{"formula": "Ga2AlB2As5", "sg": "Cm", "xc": "r²SCAN", "energy relative to the Cm order with 42% unlike pairs [meV/atom]": -5.224}